Computed values

At the HSE03 level, Bi$_2$Ba$_3$Na$_3$P (P$\bar{6}$) (remark: doubtful: it includes the strain energy of another functional's geometry) shows a mixing energy relative to NaBaP and NaBaBi in the P$\bar{6}$2m structure of 22.90 meV atom⁻¹.